Calculated properties

Calculations on CaF2 in Pnma (at 2.5 GPa) with WC (remark: doubtful: it includes the strain energy of another functional's geometry) yield an enthalpy relative to the fluorite phase of 25.64 meV/atom.
With PBE, we obtain for orthorhombic SnCa in Cmcm (+1% [001] uniaxial strain) (remark: doubtful) an average Fermi velocity of 3.913 10⁵ m/s.
Calculations on orthorhombic Sc4YN5 in Immm (-3% (001) biaxial strain) with PBE yield a calculated band gap of 0.00 eV.
With PBEsol+D3, we obtain for NaCsGeF6 in F-43m a B0 of 36 GPa.